{"compound": "barium silicide Ba5Si3", "space_group": "P4/ncc", "method": "DFT-r2SCAN", "nearest-neighbour Si–Si distance [Å]": 2.44, "Ba–Si nearest-neighbor distance [Å]": 3.37}
{"compound": "lithium strontium plutonium bromide LiSrPuBr6", "space_group": "P-31c", "method": "r²SCAN+rVV10", "Li–Br nearest-neighbor distance [Å]": 2.74, "Pu–Br nearest-neighbor distance [Å]": 2.87, "Sr–Br nearest-neighbor distance [Å]": 3.04}